compound  case  method  Wiberg bond index of the Si–N bond to the leaving group  IAO atomic charge at the Si centre [e]  intrinsic atomic orbital (IAO) charge of the departing nitrogen [e]
first intermediate in silicon nitride wet etching, modeled as aqueous Si-N hydrolysis of the Si(NH₂)₂(OH)-N(SiH₃)₂ cluster with assistance from H₃PO₄  3 further explicit waters, etchant at 1 mol/L, associative path; at this point: adduct  ωB97M-V/SMD//B3LYP-D4  0.66  1.75  -1.34
second transition state in the aqueous cleavage of the Si-N bond of Si(NH2)2F-NH2 (a cluster model of silicon nitride) by water  3 further explicit waters, in pure water, associative path; at this point: 3 H transfers  ωB97M-V/SMD//B3LYP-D4  0.68  1.79  -0.99